crystal	space group	case	functional	remark	result	experimental value
Na2Tl3Br5	-	(100) film, about 13 Å thick (on the ordered crystal's own axes), with Ag for the outermost Tl	PBEsol	-	⟨d_NN⟩ 2.837 Å; out-of-plane distance between the outermost atoms 11.26 Å; separation between a replacement atom and the closest atom in the rest of the thin film 2.569 Å	-
In5 Ti2 Zr1	I4/mmm	-	PBEsol	-	density of states N(E) averaged over approximately E_F ± 0.2 eV 0.533 states/eV per atom; Hill shear modulus 57.26 GPa; Young's modulus (Voigt–Reuss–Hill average) 143.6 GPa; C11 157.1 GPa; C12 74.72 GPa; C13 62.93 GPa	-
Pd2AuBi4	R-3m	neutral Pd-on-Au antisite, 28-atom cell	HSE06	-	density of states N(E) averaged over approximately E_F ± 0.4 eV 0.370 states/eV per atom	-
As1 S1	C2/m	-	rVV10	-	cell length a 12.90 Å; b 3.462 Å; unit-cell parameter c 4.372 Å	-
Nb1 Ti3 Zn8	P3m1	nickel at the zinc position (Ni(Zn)) (site 1 of 4), 1 of 24 replaced	r²SCAN	-	cell length a 5.018 Å; unit-cell parameter c 8.063 Å; average bond length at the dopant site (6 nearest neighbors) 2.464 Å; change in cell volume per atom -0.686 %	-
As1 C2 Ti3	P6_3/mmc	silicon at the carbon position (Si(C)), 1 of 16 replaced	r²SCAN	-	density of states N(E) averaged over approximately E_F ± 0.4 eV 0.412 states/eV per atom	-
Pb2 S3 Sn1(100)	Imm2	8.3-Å-thick slab	LDA	doubtful: it includes the strain energy of another functional's geometry	specific surface energy 0.52 J m⁻²	-
Co2 Ni3	I4/mmm	-	PBEsol	-	density of states N(E) averaged over approximately E_F ± 0.2 eV 1.022 states/eV per atom; spin polarization ratio near the Fermi energy -69.52 %; Hill shear modulus 122.7 GPa; Young's modulus (Voigt–Reuss–Hill average) 313.9 GPa; C11 449.6 GPa; C12 86.79 GPa	Co0.4Ni0.6 (alloy, Fm-3m): Young's modulus 199.07 GPa (film, electrodeposited)